DFT results

DFT-r2SCAN gives Be substituting for Pt (site 3 of 3) in Pt3Al (P4/mbm) (1 in 24) a cell parameter a of 5.435 Å, a c-axis length of 7.899 Å, a mean distance between the dopant and its 12 nearest neighbours of 2.670 Å and a change in average atomic volume of -1.130 %.
DFT-r2SCAN predicts that RbKAuBi (Ama2) has a cell parameter a of 6.965 Å, a lattice constant b of 7.945 Å and a c-axis length of 10.95 Å.
DFT-r2SCAN gives Ag₅ZnIn (P4/mmm) a cell parameter a of 4.261 Å and a c-axis length of 7.105 Å.
DFT-r2SCAN predicts that germanium on the aluminum site (site 2 of 2) in Al₂B₄N₅As (R3) (site fraction 1/8) has a cell parameter a of 4.978 Å, a c-axis length of 15.28 Å, a mean distance between the dopant and its 4 nearest neighbours of 1.971 Å and a change in average atomic volume of 0.416 %.
DFT-r2SCAN predicts that Yb3InC (Pm-3m) (remark: doubtful) has a cell parameter a of 4.888 Å.
r2SCAN+rVV10 gives selenium on the tellurium site in WMo₂S₅Te (P3m1) (site fraction 1/7) a cell parameter a of 3.223 Å, a c-axis length of 19.09 Å, a mean distance between the dopant and its 3 nearest neighbours of 2.509 Å and a change in average atomic volume of -0.323 %.
DFT-r2SCAN predicts that Re substituting for In in CuAu-ordered CuInS2 (P-4m2) (1 in 8) has a cell parameter a of 3.916 Å, a c-axis length of 5.434 Å, a mean distance between the dopant and its 4 nearest neighbours of 2.281 Å and a change in average atomic volume of -1.833 %.
DFT-r2SCAN gives antimony on the lead site in SrPbSe₂ (P4/mmm) (site fraction 1/8) a cell parameter a of 4.407 Å, a c-axis length of 6.239 Å, a mean distance between the dopant and its 6 nearest neighbours of 3.053 Å and a change in average atomic volume of 0.146 %.
DFT-r2SCAN predicts that HfTa₃N₆ (P2₁/m) has a cell parameter a of 8.541 Å, a lattice constant b of 3.075 Å and a c-axis length of 8.711 Å.
DFT-r2SCAN predicts that Br substituting for Se (next to 2 Mo and 1 W) in a sheet of WMoS2Se2 (1 in 12) has a cell parameter a of 3.258 Å, a lattice constant b of 5.644 Å, a thickness between the outermost atoms of 3.320 Å and a ΔA_atom/A_atom of 0.548 %.
DFT-HSE06 predicts that Ag substituting for Bi in tetragonal zircon BiVO4 (I41/amd) (1 in 8) has a cell parameter a of 7.186 Å, a c-axis length of 6.488 Å, a mean distance between the dopant and its 8 nearest neighbours of 2.426 Å and a change in average atomic volume of -2.176 %.
DFT-HSE06 gives RbBeCl₃ (C2/m) a cell parameter a of 11.36 Å, a lattice constant b of 8.879 Å and a c-axis length of 5.469 Å.